crystal	space group	system	expt.	theory	remark	result
Pt2S2SeTe	No. 6	neutral interstitial tellurium (Te_i), 24-atom host supercell, chemical potentials taken from the elemental phases	-	optB88-vdW	doubtful: it includes the strain energy of another functional's geometry	formation energy 3.6 eV
Si3CGe2	No. 156	substitutional antimony on the germanium site (Sb_Ge) (site 1 of 2), 1 of 8 replaced	-	GGA-PBE	-	density of states within about 0.4 eV of the Fermi level 0.162 states/eV per atom
BiSb	No. 10	(001)-oriented surface, 6.4 Å slab	-	GGA-PBEsol	doubtful: the k-points may have missed a band edge, or a crossing of bands	electron affinity 3.7 eV
CdS	No. 186	(10-10)-oriented surface, 7.3 Å slab	CdS (phase not stated): ionisation energy = 7.26 eV (photothreshold)	HSE	-	ionization potential 6.4 eV